DFT results

Calculations on the reaction O-[C3H9Si]* + Hf(OiPr)4 → O-Hf(OiPr)3* + [C3H9Si]OiPr (Hf(OiPr)4 = tetraisopropoxohafnium) at a full inhibitor layer of (dimethylamino)trimethylsilane (bound by SiMe3(NMe2) + H* → SiC3H9* + C2H7N; 2.8 per nm²) on amorphous SiO2 with 4.1 OH/nm² (surface cell area 1.45 nm²) with rev-vdW-DF2//r2SCAN+rVV10 (remark: not checked against measurements; an unconfirmed saddle; one patch of a glass that a learned potential made; the slab has a lower form) yield a TS energy relative to separated reactants of 1.54 eV and a reaction barrier from the adsorbed state of 2.30 eV.